Simulation summary

We ran ωB97M-V//ωB97X-D3(BJ) on the gas-phase dissociation TiCl4(py)⁺ → TiCl3(py) + Cl⁺ (py: pyridine) (remark: not checked against measurements) and found that its reaction energy for dissociation at 0 K is 6.41 eV.
We ran ωB97M-V//ωB97X-D3(BJ) on the gas-phase reaction Cr(CO)₄(PF₃)⁻ → Cr(CO)₃(PF₃)⁻ + CO (remark: not checked against measurements) and found that its reaction energy for dissociation at 0 K is 1.93 eV.